Computed values

## β-Si3N4(0001) with 6.0 NH2 and 6.0 NH per nm², adsorbed product of the step N-H* + TaCl5 → N-TaCl4* + HCl, coverage 0.67 per nm²
r2SCAN on r2SCAN+rVV10 geometries results
remark: the product may have lower forms
adsorbate-induced VL shift vs. the surface before adsorption: 1.71 eV

## F-terminated amorphous HfO2 (6.7 F nm⁻²), intact adsorbed N2H4, surface coverage 0.84 nm⁻²
r2SCAN on r2SCAN+rVV10 geometries results
remark: one small patch, and a learned potential made the glass; the surface is metastable, as it has a lower form; a bond of the surface opens
adsorbate-induced VL shift vs. the surface before adsorption: -0.88 eV

## bare Ge(100), with buckled dimers (p(2×2)), adsorbed product of the step WF5* → WF4* + F* (earlier: WF6 dissociates at its bond to F), coverage 0.78 per nm²
r2SCAN on r2SCAN+rVV10 geometries results
remark: the product may have lower forms
adsorbate-induced VL shift vs. the surface before adsorption: 0.94 eV

## bare GaN(10-10), intact adsorbed hexafluoroacetylacetone (enol), coverage 1.01 per nm²
r2SCAN on r2SCAN+rVV10 geometries results
remark: at best metastable, as a reacted form is lower
adsorbate-induced VL shift vs. the surface before adsorption: 0.58 eV

## hydroxylated anatase TiO2(001), with 4.7 terminal OH per nm², adsorbed product of the step (O)2TiCl2* + H2O → (O)2TiCl(OH)* + HCl (earlier: TiCl4 binds at O-H and loses Cl as HCl, then the grafted group loses Cl as HCl to another O-H), coverage 0.78 per nm²
r2SCAN on r2SCAN+rVV10 geometries results
remark: the real surface's full reconstruction is left out; the product may have lower forms
adsorbate-induced VL shift vs. the surface before adsorption: 0.27 eV

## bare monoclinic ZrO2(-111), reacted BuSH (split into C4H9S (on Zr) and H (on O)), coverage 0.75 per nm²
r2SCAN on r2SCAN+rVV10 geometries results
remark: other products may be lower
adsorbate-induced VL shift vs. the surface before adsorption: -0.34 eV

## bare amorphous Al2O3, intact adsorbed SiMe3(NMe2), coverage 0.90 per nm²
r2SCAN on r2SCAN+rVV10 geometries results
remark: one small patch, and a learned potential made the glass; at best metastable, as a reacted form is lower
adsorbate-induced VL shift vs. the surface before adsorption: -1.37 eV

## low-cristobalite SiO2 (101) facet carrying trimethylsilyloxy groups at 2.4/nm² and OH at 2.4/nm², intact adsorbed BuOH, surface coverage 0.61 nm⁻²
r2SCAN on r2SCAN+rVV10 geometries results
remark: one of several forms of this termination
adsorbate-induced VL shift vs. the surface before adsorption: -0.04 eV